{"formula": "monoclinic ordered In0.125Al0.875N", "sg": "No. 8", "case": "gold incorporated on the indium sublattice, ordered phase of the alloy", "xc": "r²SCAN", "remark": "the spin is unsure", "unpaired electron count at charge +2": 2, "unpaired electron count at charge +1": 3, "unpaired electron count at charge 0": 2, "unpaired electron count at charge -1": 1, "unpaired electron count at charge -2": 0.0, "local magnetic moment on the Au atom in charge state +2, within its PAW sphere [μB]": 0.46}
{"formula": "zinc blende ZnS", "case": "boron incorporated on the sulfur sublattice", "xc": "r²SCAN", "remark": "the spin is unsure", "unpaired electron count at charge +3": 0.0, "unpaired electron count at charge +1": 0.0, "unpaired electron count at charge -2": 1}
{"formula": "WO3", "sg": "P21/c", "case": "Rh on W's site", "xc": "r²SCAN", "remark": "the spin is unsure", "unpaired electron count at charge +1": 2, "unpaired electron count at charge 0": 3, "unpaired electron count at charge -1": 2, "unpaired electron count at charge -2": 1, "unpaired electron count at charge -3": 0.0, "local magnetic moment on the Rh atom in charge state +1, within its PAW sphere [μB]": 0.93}
{"formula": "GaAlSb2", "sg": "P-4m2", "case": "Ba on Al's site, an ordered alloy", "xc": "r2SCAN+rVV10", "unpaired electron count at charge 0": 1, "unpaired electron count at charge -1": 0.0, "local magnetic moment on the Ba atom in charge state 0, within its PAW sphere [μB]": 0.02}
{"formula": "InAl3P4", "sg": "P-43m", "case": "Sr on In's site, an ordered alloy", "xc": "r²SCAN", "unpaired electron count at charge +2": 1, "unpaired electron count at charge 0": 1, "unpaired electron count at charge -1": 0.0, "local magnetic moment on the Sr atom in charge state +2, within its PAW sphere [μB]": 0.05}
{"formula": "cubic ordered Mg0.75Cd0.25Te", "sg": "No. 215", "case": "lead incorporated on the cadmium sublattice, ordered phase of the alloy", "xc": "r2SCAN+rVV10", "unpaired electron count at charge +2": 0.0, "unpaired electron count at charge +1": 1, "unpaired electron count at charge 0": 0.0, "local magnetic moment on the Pb atom in charge state +1, within its PAW sphere [μB]": 0.08}
{"formula": "tetragonal ordered In0.5Al0.5P", "sg": "No. 115", "case": "tantalum incorporated on the indium sublattice", "xc": "r²SCAN", "remark": "the spin is unsure", "unpaired electron count at charge +2": 0.0, "unpaired electron count at charge +1": 1, "unpaired electron count at charge 0": 2, "local magnetic moment on the Ta atom in charge state +1, within its PAW sphere [μB]": 0.64, "local magnetic moment on the Ta atom in charge state 0, within its PAW sphere [μB]": 1.13}
{"formula": "orthorhombic silicon carbodiimide nitride", "sg": "No. 41", "case": "chromium incorporated on the silicon sublattice", "xc": "r²SCAN", "unpaired electron count at charge +2": 0.0, "unpaired electron count at charge +1": 1, "unpaired electron count at charge 0": 2, "unpaired electron count at charge -1": 3, "unpaired electron count at charge -2": 4, "local magnetic moment on the Cr atom in charge state +1, within its PAW sphere [μB]": 1.06}
{"formula": "diamond-cubic Ge", "sg": "Fd-3m", "case": "I on Ge's site", "xc": "r²SCAN", "unpaired electron count at charge -1": 0.0}
{"formula": "t-hafnium oxide", "case": "cobalt interstitial defect", "xc": "r²SCAN", "remark": "a lower state may be missing", "unpaired electron count at charge +7": 2, "unpaired electron count at charge +6": 1, "unpaired electron count at charge +5": 0.0, "unpaired electron count at charge +3": 0.0, "unpaired electron count at charge +2": 3, "unpaired electron count at charge +1": 2}
{"formula": "2H-MoSe2", "sg": "P63/mmc", "case": "interstitial Ag", "xc": "r2SCAN+rVV10", "remark": "the spin is unsure; a lower state may be missing", "unpaired electron count at charge +1": 0.0, "unpaired electron count at charge 0": 1, "local magnetic moment on the Ag atom in charge state 0, within its PAW sphere [μB]": 0.06}
{"formula": "ceria (CeO2)", "sg": "No. 225", "case": "gold incorporated on the cerium sublattice", "xc": "r²SCAN", "remark": "the spin is unsure", "unpaired electron count at charge +1": 0.0, "unpaired electron count at charge -1": 0.0}
{"formula": "rhombohedral PZT 50/50", "sg": "No. 160", "case": "iron incorporated on the titanium sublattice", "xc": "r²SCAN", "unpaired electron count at charge +1": 3, "unpaired electron count at charge -1": 5, "unpaired electron count at charge -2": 4, "local magnetic moment on the Fe atom in charge state +1, within its PAW sphere [μB]": 2.42, "local magnetic moment on the Fe atom in charge state -1, within its PAW sphere [μB]": 4.11, "local magnetic moment on the Fe atom in charge state -2, within its PAW sphere [μB]": 3.70}
{"formula": "Aurivillius-phase SrBi2Ta2O9", "sg": "Cmc21", "case": "interstitial Mn", "xc": "r²SCAN", "remark": "a lower state may be missing", "unpaired electron count at charge +7": 0.0, "unpaired electron count at charge +6": 1, "unpaired electron count at charge +5": 2, "unpaired electron count at charge +4": 3, "unpaired electron count at charge +3": 4, "unpaired electron count at charge +2": 3}
{"formula": "ordered Hf0.5Zr0.5O2", "sg": "No. 4", "case": "strontium incorporated on the hafnium sublattice, ordered phase of the alloy", "xc": "r²SCAN", "unpaired electron count at charge 0": 0.0, "unpaired electron count at charge -1": 1, "unpaired electron count at charge -2": 0.0}
{"formula": "ferroelectric lithium niobate", "sg": "No. 161", "case": "cadmium incorporated on the niobium sublattice", "xc": "r²SCAN", "remark": "the spin is unsure", "unpaired electron count at charge +3": 2, "unpaired electron count at charge +2": 1, "unpaired electron count at charge +1": 0.0, "unpaired electron count at charge -2": 1, "unpaired electron count at charge -3": 0.0, "local magnetic moment on the Cd atom in charge state +3, within its PAW sphere [μB]": 0.02}
{"formula": "cubic ordered Mg0.125Zn0.875Se", "sg": "No. 216", "case": "tin incorporated on the magnesium sublattice, ordered phase of the alloy", "xc": "r²SCAN", "unpaired electron count at charge +2": 0.0, "unpaired electron count at charge +1": 1, "unpaired electron count at charge 0": 0.0, "local magnetic moment on the Sn atom in charge state +1, within its PAW sphere [μB]": 0.18}
{"formula": "cubic ordered Ga0.25Al0.75P", "sg": "No. 215", "case": "tantalum interstitial defect, ordered phase of the alloy", "xc": "r²SCAN", "remark": "the spin is unsure; a lower state may be missing", "unpaired electron count at charge +3": 2, "unpaired electron count at charge +2": 3, "unpaired electron count at charge +1": 2, "unpaired electron count at charge 0": 1, "unpaired electron count at charge -1": 0.0, "local magnetic moment on the Ta atom in charge state +3, within its PAW sphere [μB]": 1.04}
{"formula": "rhombohedral molybdenum disulfide", "case": "palladium incorporated on the molybdenum sublattice", "xc": "r2SCAN+rVV10", "remark": "the spin is unsure; a lower state may be missing", "unpaired electron count at charge -1": 1, "local magnetic moment on the Pd atom in charge state -1, within its PAW sphere [μB]": 0.05}
{"formula": "cubic Sc2O3", "sg": "Ia-3", "case": "Ca on Sc's site, on the 8a site with 6 O neighbours at a mean 2.12 Å", "xc": "r²SCAN", "unpaired electron count at charge +1": 0.0, "unpaired electron count at charge 0": 1, "unpaired electron count at charge -1": 0.0}
{"formula": "rhombohedral barium titanate", "case": "silver interstitial defect", "xc": "r²SCAN", "remark": "the spin is unsure; a lower state may be missing", "unpaired electron count at charge +3": 0.0, "unpaired electron count at charge +2": 1, "unpaired electron count at charge +1": 0.0, "local magnetic moment on the Ag atom in charge state +2, within its PAW sphere [μB]": 0.35}
{"formula": "monoclinic ordered Ga0.125Al0.875N", "sg": "No. 8", "case": "strontium incorporated on the aluminum sublattice, ordered compound, not a random alloy, Wyckoff site 2a, 4 × N at d_avg = 1.90 Å", "xc": "r²SCAN", "unpaired electron count at charge 0": 1, "unpaired electron count at charge -1": 0.0}
{"formula": "trigonal yttrium oxyfluoride", "case": "iron incorporated on the yttrium sublattice", "xc": "r²SCAN", "unpaired electron count at charge +3": 2, "unpaired electron count at charge +2": 3, "unpaired electron count at charge +1": 4, "unpaired electron count at charge 0": 5, "unpaired electron count at charge -1": 4, "unpaired electron count at charge -2": 3}
{"formula": "zinc blende aluminum antimonide", "case": "palladium incorporated on the aluminum sublattice", "xc": "r2SCAN+rVV10", "remark": "the spin is unsure", "unpaired electron count at charge 0": 1, "unpaired electron count at charge -2": 1, "unpaired electron count at charge -3": 0.0, "local magnetic moment on the Pd atom in charge state 0, within its PAW sphere [μB]": 0.26, "local magnetic moment on the Pd atom in charge state -2, within its PAW sphere [μB]": 0.28}
{"formula": "orthorhombic ordered Mg0.5Zn0.5O", "sg": "No. 26", "case": "nickel incorporated on the zinc sublattice, ordered phase of the alloy", "xc": "r²SCAN", "unpaired electron count at charge +1": 3, "unpaired electron count at charge 0": 2, "local magnetic moment on the Ni atom in charge state +1, within its PAW sphere [μB]": 1.95, "local magnetic moment on the Ni atom in charge state 0, within its PAW sphere [μB]": 1.68}
{"formula": "tetragonal ordered Mg0.5Zn0.5Se", "sg": "No. 115", "case": "indium incorporated on the magnesium sublattice, ordered phase of the alloy", "xc": "r2SCAN+rVV10", "unpaired electron count at charge +1": 0.0, "unpaired electron count at charge 0": 1}
{"formula": "zinc-blende GaP", "sg": "F-43m", "case": "Sr on Ga's site", "xc": "r²SCAN", "unpaired electron count at charge +1": 0.0, "unpaired electron count at charge 0": 1, "unpaired electron count at charge -1": 0.0, "local magnetic moment on the Sr atom in charge state 0, within its PAW sphere [μB]": 0.05}
{"formula": "rutile germanium dioxide", "sg": "No. 136", "case": "silver interstitial defect", "xc": "r²SCAN", "remark": "the spin is unsure; a lower state may be missing", "unpaired electron count at charge +3": 0.0, "unpaired electron count at charge +2": 1, "unpaired electron count at charge +1": 0.0, "local magnetic moment on the Ag atom in charge state +2, within its PAW sphere [μB]": 0.43}
{"formula": "ZrO2", "sg": "P42/nmc", "case": "Co on Zr's site", "xc": "r²SCAN", "unpaired electron count at charge +4": 3, "unpaired electron count at charge +3": 2, "unpaired electron count at charge 0": 5, "unpaired electron count at charge -1": 4, "unpaired electron count at charge -2": 3}
{"formula": "MgZn3Se4", "sg": "P-43m", "case": "vanadium (V, which isn't a vacancy) on Mg's site, an ordered alloy", "xc": "r²SCAN", "unpaired electron count at charge +1": 2, "unpaired electron count at charge 0": 3, "local magnetic moment on the V atom in charge state +1, within its PAW sphere [μB]": 1.94, "local magnetic moment on the V atom in charge state 0, within its PAW sphere [μB]": 2.54}
{"formula": "wurtzite InN", "sg": "P63mc", "case": "Pd on In's site", "xc": "r²SCAN", "remark": "a lower state may be missing; the spin is unsure", "unpaired electron count at charge +3": 0.0}
{"formula": "zinc blende boron arsenide", "case": "rhodium incorporated on the boron sublattice", "xc": "r²SCAN", "remark": "the spin is unsure", "unpaired electron count at charge +2": 0.0, "unpaired electron count at charge +1": 1, "unpaired electron count at charge 0": 0.0, "unpaired electron count at charge -1": 1, "local magnetic moment on the Rh atom in charge state -1, within its PAW sphere [μB]": 0.34}